{"formula": "gaseous CdH", "case": "name: cadmium monohydride", "xc": "ωB97M-V//ωB97X-D3(BJ)", "Cd 5s share of the extra electron's orbital in the relaxed anion [%]": 41, "H 1s share of the extra electron's orbital in the relaxed anion [%]": 38, "share of the extra electron's orbital in the relaxed anion that lies outside the free atoms' occupied shells [%]": 20, "root-mean-square radius of the extra electron's orbital in the relaxed anion [Å]": 2.4}